Simulation summary

With PW6B95-D3(BJ)//ωB97X-D3(BJ), we obtain for the gas-phase reaction AlH(CH3)2 + HI → AlH(CH3)I + CH4 (remark: the same calculation in ωB97M-V missed its lab check on activation energies) a ΔH‡ (298 K, singlet path, vs. separated reactants) of -1.5 kJ mol⁻¹.

Calculations on an O atom (bonded to 3 In; 3.33 Å from the defect) at interstitial H (charge -1; as H on metal; nearest metals Ga at 1.5 Å, In at 2.3 Å, In at 2.9 Å, In at 3.1 Å and In at 3.3 Å) in amorphous multicomponent oxide with In, Ga and Zn cations in a mole ratio of 2:1:1 with r2SCAN meta-GGA (remark: not checked against measurements; a learned potential made the glass; usually not the lowest form at this charge; includes a lasting rearrangement of the glass; without the cell's charged background, about 0.2 eV higher per unit of positive charge; with the core hole its sign may differ) yield an O 1s binding energy shift in the initial-state approximation, relative to the O mean in the pristine film of -0.24 eV and an initial-state contribution to the O 1s binding energy shift, referenced to the same atom with no defect present of 0.02 eV.

With CCSD(T)//ωB97X-D3(BJ), we obtain for the gas-phase dissociative electron attachment e⁻ + Se(iPr)Cl → SeCl⁻ + iPr (remark: not checked against measurements) a 0 K thermochemical threshold energy of 0.16 eV.

Calculations on the etch step (*N)2(*NH)Si(NH2) + SF4(g) → (*N)2(*NH)SiF + SF3(NH2)(g) (SF4 replacing NH2) on beta-Si3N4 (0001) surface bearing 6.0 NH2 and 6.0 NH per nm² (1.50 nm² cell) with transition-state theory on HSE06-D3(BJ)//r2SCAN+rVV10 (remark: r2SCAN+rVV10 missed its lab check on barriers) yield a log10 of the reaction rate per free site (s⁻¹) from the gas at 1 Torr and 25 °C of -15.8, a log10 of the reaction rate per free site (s⁻¹) from the gas at 1 Torr and 250 °C of -9.1, a log10 of the reaction rate per free site (s⁻¹) from the gas at 1 Torr and 600 °C of -5.4, a log10 of the unimolecular rate constant in s⁻¹ at 25 °C, adsorbed state to transition state of -12.1, a log10 of the unimolecular rate constant in s⁻¹ at 250 °C, adsorbed state to transition state of -2.0 and a log10 of the unimolecular rate constant in s⁻¹ at 600 °C, adsorbed state to transition state of 3.3.

Calculations on O migration by the interstitial mechanism in rock-salt TiC in Fm-3m (path: the lowest for long-range travel) with RPBE (remark: not checked against measurements) yield a ΔP_min, lowest principal value of the transition-state elastic dipole tensor less the orientational average of the ground-state one (P > 0 for expansion) of 0.0 eV, a middle eigenvalue of ΔP = P_saddle − ⟨P_ground state⟩, with ⟨ ⟩ the average over orientations (positive for lattice expansion) of 5.4 eV and a maximum eigenvalue of the elastic dipole difference P_saddle − ⟨Pgs⟩, with ⟨ ⟩ the average over orientations (positive = expansive) of 5.4 eV.

With rev-vdW-DF2, we obtain for adsorbed Mo(CO)(NO) on Mo(321) (remark: this method missed its lab check; some starts fell apart, so it may be short-lived) a ΔE_form, energy zero set by solid Mo and CH4, H2O, NH3 and H2 gases of 1.04 eV.

Calculations on a Zn atom (bonded to 4 O at 1.91 to 2.03 Å) (the 3rd highest in coupling of 3 such) in amorphous InZnO_x (In/Zn = 1/1) (defect-free, quenched sample 1) with r2SCAN meta-GGA (remark: such values missed their lab check; a learned potential made the glass) yield an electric quadrupole interaction constant C_Q(⁶⁷Zn) of -18.1 MHz and a quadrupolar asymmetry parameter ηQ of 0.60.

Calculations on an isolated pair of neutral Ne and Kr atoms (lowest electronic state found, positive if the Kr end is positive) with scalar-relativistic r2SCAN yield a dipole moment at a separation of 0.45 Å of 2.75 D, a dipole moment at a separation of 0.5 Å of 3.01 D, a dipole moment at a separation of 0.6 Å of 2.86 D, a dipole moment at a separation of 0.7 Å of 1.87 D, a dipole moment at a separation of 0.8 Å of 0.83 D and a dipole moment at a separation of 0.9 Å of 0.12 D.

Calculations on Re_6/ML-WSe2 (ML = monolayer) (lowest form found, unreacted with the surface) with r2SCAN+rVV10 (remark: this method missed its lab check; rests on an intact structure that is metastable against reacting with the surface) yield a cluster binding energy per atom vs. separated adatoms on the surface (positive = bound) of 3.73 eV, a detachment energy of one atom to an isolated adatom of 5.65 eV, an energy required to break up into separate 4- and 2-atom clusters on the surface of 6.95 eV and an energy required to break up into separate 3- and 3-atom clusters on the surface of 7.46 eV.

With B3LYP-D4/C-PCM with no outer waters, we obtain for [RuF3(OH)3]²⁻(aq) (octahedral, triplet) a highest ν_harm of 3758 cm-1.

With transition-state theory with Eckart tunneling on r2SCAN-D4//ωB97X-D3(BJ), we obtain for the homogeneous gas-phase silylation step SiHCl3 + SiH4 → SiH3SiCl3 + H2 (remark: not checked against measurements) a common logarithm of the high-pressure limiting rate coefficient in cm³ molecule⁻¹ s⁻¹ at 100 °C of -49.7, a common logarithm of the high-pressure limiting rate coefficient in cm³ molecule⁻¹ s⁻¹ at 200 °C of -42.1, a common logarithm of the high-pressure limiting rate coefficient in cm³ molecule⁻¹ s⁻¹ at 300 °C of -37.1 and a common logarithm of the high-pressure limiting rate coefficient in cm³ molecule⁻¹ s⁻¹ at 400 °C of -33.5.

Calculations on polar orthorhombic (Pca21) Hf0.5Zr0.5O2 with Sc on 6.25% of the cation sites and compensating vacancies on 1.56% of the O sites ((111) film at +3% biaxial strain, one quasi-random Hf15Zr15Sc2O63 cell) with r2SCAN+rVV10 yield an average Bader charge of Sc of 2.12 e, an average Bader charge of Hf of 2.73 e, an average Bader charge of Zr of 2.69 e and an average Bader charge of O of -1.36 e.

With LAK on r2SCAN geometries, we obtain for boron-doped SiGe (F-43m) with a dopant concentration of 8.7×10²⁰ atoms/cm³ (3.7% of the germanium replaced) (ordered alloy, periodic array of neutral dopants, at the undoped r2SCAN lattice, no spin-orbit coupling) (remark: the same calculation in HSE06 missed its lab check) a hole optical mass of 0.346 m0 and an ωp (unscreened) of 1.86 eV.

With PBE0-D3(BJ), we obtain for the gas-phase reaction Zn(OMe)2 + NH3 → Zn(NH2)(OMe) + MeOH a modulus of the imaginary harmonic frequency of the transition structure of 1086 cm-1, a breaking N-H bond length in the transition state of 1.301 Å, a breaking Zn-O bond length in the transition state of 2.029 Å, a r‡(O···H), forming of 1.207 Å and a r‡(Zn···N), forming of 1.945 Å.

Calculations on an In atom (bonded to 5 O; 3.87 Å from the defect) at interstitial H (charge -1; as H on metal; nearest metals Zn at 1.6 Å, In at 1.8 Å, In at 3.0 Å, Ga at 3.2 Å and In at 3.2 Å) in amorphous multicomponent oxide with In, Ga and Zn cations in a mole ratio of 4:1:1 with HSE06 on r2SCAN geometries (remark: such values missed their lab check, which had only other elements; a learned potential made the glass; usually not the lowest form at this charge) yield a C_Q(¹¹⁵In) of -219 MHz.

Calculations on CHCHCHC(a) → CCHCHC(a) + H(a) on IrAl(110)-Al/Ir with r2SCAN+rVV10//rev-vdW-DF2 (remark: not checked against measurements) yield a reaction energy relative to isolated adsorbed species, without coadsorbate interactions of -0.38 eV.

With r2SCAN meta-GGA, we obtain for a pair made of a substitutional Sn impurity at the Zn site and a H interstitial (Sn_Zn–H_i) in wurtzite ZnO in P6_3mc, No. 186 (charge +1, Cs symmetry, atom: the defect's H, with 1 O as neighbours) a largest wavenumber from the one-atom partial Hessian (rest of the lattice frozen) of 3453 cm-1, an Einstein wavenumber along the intermediate principal axis (all other atoms fixed) of 885 cm-1 and a single-atom vibrational frequency in the softest direction with all other atoms frozen of 809 cm-1.

With r2SCAN+rVV10, we obtain for the reaction C2H5* → C2H5(g) (desorption of a radical) at a surface As adatom on otherwise clean GaAs(111)B-2×2 (a neighbouring As bears nothing, 1.66 nm² cell) (remark: not checked against measurements) an energy of desorption of 0.70 eV.

With r2SCAN+rVV10, we obtain for (dimethylamino)trimethylsilane adsorbed on bare WC(0001), ending in W (0.88 nm² cell) (remark: a lower, reacted state exists) a shortest N–W distance between the molecule and the surface (N in the molecule, W in the surface) of 2.45 Å, a maximum Si-N bond elongation upon adsorption of 5 % and a Bader net charge of the adsorbate of -0.11 e.

With PBE0-D3(BJ) on r2SCAN+rVV10 geometries, we obtain for the reaction Al-O + HF → Al-F + H-O of one molecule with one Al-O bond in Al2O3 (amorphous) (at one 1.85 Å bond picked for a low transition state, with the attacked Al bonded to 5 O, and the leaving O to 3 Al at angles of 92° and 145° to the bond) (remark: a learned potential made the glass) a calculated band gap at Γ of the host cell before the molecule is added of 6.40 eV and a calculated HOMO–LUMO gap of the reactant-complex cell at Γ of 6.45 eV.

With PBEsol at r2SCAN's lattice, we obtain for a pair made of a substitutional C impurity at the Si site and a Li interstitial (C_Si–Li_i) in quartz (SiO2) in P3_221, No. 154 (charge -1, C1 symmetry, local vibrational mode: the 2nd highest of 3, an asymmetric O-C-O stretch, in a phonon gap) (remark: its lab check passed, but had no case like this) a ν_harm of 1009 cm-1.

With r2SCAN ΔSCF, we obtain for an O atom (neighbours Ga at 1.85 Å (which has 4 O), Ga at 1.88 Å (4 O), Zn at 1.94 Å (4 O)) in amorphous GaZnO_x (Ga/Zn = 1/1) (defect-free, quenched sample 1) (remark: not checked against measurements; a learned potential made the glass) a core-electron binding energy shift ΔCEBE of O 1s from the O mean in the defect-free film of 0.21 eV.

With r2SCAN+rVV10, we obtain for a single W atom adsorbed on the Ru(0001) surface at 1/4 ML C coverage (remark: not checked against measurements; the adatom is metastable, as it's lower once it enters or rearranges the surface; it may sink or react before it hops; the added element's arrangement is assumed) an adatom migration barrier for hopping in the most favorable direction of 1.141 eV.

Calculations on an In atom (neighbours O at 2.10, 2.11, 2.17, 2.19 and 2.44 Å; nearest metal In at 3.23 Å; 3.72 Å from the defect) at an O vacancy (charge +1; the missing O was bonded to 4 In; nearest metals In at 2.0 Å, In at 2.2 Å, In at 2.3 Å, In at 3.0 Å and Ga at 3.2 Å) in amorphous In-Ga oxide (In:Ga = 3:1) with r2SCAN meta-GGA (remark: a learned potential made the glass; it may ionize in a larger cell; this form is never the stable one in HSE06) yield an atomic s spin population ρs in the PAW sphere of 0.006 electrons, a p-projected spin density integrated over the atomic PAW sphere of 0.001 electrons and a d-projected spin population within the atomic PAW sphere of 0.001 electrons.